DFT results

Q: What does LAK on r²SCAN geometries give for an O atom (bonded to 1 In and 2 Ga; 2.28 Å from the defect) at an O vacancy (charge 0; the missing O was bonded to 2 In, 1 Ga and 1 Zn; nearest metals Ga at 1.5 Å, Zn at 1.8 Å, In at 2.0 Å, In at 2.5 Å and Zn at 3.3 Å) in melt-quenched amorphous InGaZnO4 (quench rate 3 K/ps) (remark: such values missed their lab check; a learned potential made the glass)?
A: The quadrupole coupling C_Q of ¹⁷O is 4.42 MHz.